First-principles data

reaction MoH2(Cp)* → MoH2* + (Cp)* on Si-terminated Mo5Si3(110) by r2SCAN+rVV10//rev-vdW-DF2 (remark: this method puts whole depositions too far uphill) => ΔE_rxn (species adsorbed separately) 2.28 eV
the reaction NH3* → NH2* + H* on Rh(211) precovered with 1.7 (Cp) per nm², 1.78 nm² cell by RPBE//rev-vdW-DF2 (remark: not checked against measurements; the search may have missed a lower arrangement of the layer) => ΔE_rxn (species adsorbed separately) -0.40 eV
the reaction cyclo[CH(SiI3)CHCHCHCH]* → (Cp)* + SiI3* on Si-terminated ZrSi2(021) (axes c < a < b) by RPBE//rev-vdW-DF2 (remark: not checked against measurements) => ΔE_rxn (species adsorbed separately) -0.38 eV
the reaction Ir(MeCp)* → Ir(cyclo[C(CH2)CHCHCHCH])* + H* on Ir(100) by optB88-vdW//rev-vdW-DF2 (remark: this method puts whole depositions too far uphill; an adsorbate's ring lies on the surface, and has nearly left its metal) => ΔE_rxn (species adsorbed separately) -0.38 eV